Simulation summary

formula  system  method  remark  IR band intensity per simulation cell (electric field along the surface normal) [km/mol]
SiO2(101) (α-cristobalite, 4.9 single silanols/nm²)  band of the antisymmetric Mo-N stretch of N bonded to two C and Mo (mixed with the symmetric N-C stretch of CH3 bonded to N; rock of CH3 bonded to N; one mode per cell) at the reacting site after the step O-Mo(NMe2)3* → O-MoH(NMe2)2* + MeN=CH2 (earlier: Mo(NMe2)4 binds at O-H and loses NMe2 as HNMe2), 1.6 nm² per periodic cell  rev-vdW-DF2  not checked against measurements; the product may have lower forms  1.3
(2×1)-reconstructed Ge(100) surface with each dimer atom capped by a single H  band of the wag of CH2 bonded to C and N (mixed with the umbrella of CH3 bonded to C; 3 modes per cell) at the reacting site after the step Ge-H* + Hf(NEtMe)4 → Ge-Hf(NEtMe)3* + HNEtMe, 1.3 nm² per periodic cell  r2SCAN+rVV10  not checked against measurements; the product may have lower forms  11
bare Si(001) slab with the (2×1) reconstruction  band of the twist of SiH2 bonded to Ge and Si (mixed with the wag of SiH2 bonded to Ge and Si; one mode per cell) at the reacting site after the step Si2H6(g) → Si2H5* + H* (at the two atoms of one dimer (bare Si and bare Ge)), 2.4 nm² per periodic cell  r2SCAN+rVV10  not checked against measurements; the product may have lower forms  0.5
(0001)-oriented β-Si3N4 with 6.0 NH2 and 6.0 NH surface species per nm²  band of the antisymmetric N-H stretch of hydrogen-bonded NH2 bonded to two Si (one mode per cell) at the reacting site after the step N-MoCl4* + NH3 → N-MoCl3(NH2)* + HCl (earlier: MoCl5 binds at N-H and loses Cl as HCl; one surface proton had also moved), 1.5 nm² per periodic cell  r2SCAN+rVV10  not checked against measurements; the product may have lower forms  0.5
InGaZnO4 (amorphous, surface OH: 6.9 nm⁻²)  band of the symmetric C-H stretch of CH2 bonded to C and N (2 modes per cell) at the reacting site before the step O-SiH2(NEt2)* + H2O → O-SiH2(OH)* + HNEt2 (earlier: SiH2(NEt2)2 binds at O-H and loses NEt2 as HNEt2), 1.2 nm² per periodic cell  rev-vdW-DF2  not checked against measurements; one small patch, and a learned potential made the glass  27
hydroxylated (-111)-oriented monoclinic HfO2 surface with 2.3 × 10¹⁴ terminal and 2.3 × 10¹⁴ bridging OH per cm²  band of the antisymmetric Mo-F stretch of F bonded to Mo (mixed with the Mo-O stretch of OH bonded to Hf and Mo; one mode per cell) at the reacting site after the step O-MoF5* + H2O → O-MoF4(OH)* + HF (earlier: MoF6 binds at O-H and loses F as HF), 1.3 nm² per periodic cell  PBEsol  not checked against measurements; other bonds also changed, which the equation doesn't show; the product may have lower forms  0.4
Al2O3 (amorphous, surface OH: 7.2 nm⁻²)  band of the O-H stretch of hydrogen-bonded OH bonded to two Al (the higher in wavenumber of 2 such; one mode per cell) at the reacting site before the step O-H* + HfCl4 → O-HfCl3* + HCl, 1.1 nm² per periodic cell  r2SCAN+rVV10  not checked against measurements; one small patch, and a learned potential made the glass; other bonds also changed, which the equation doesn't show  72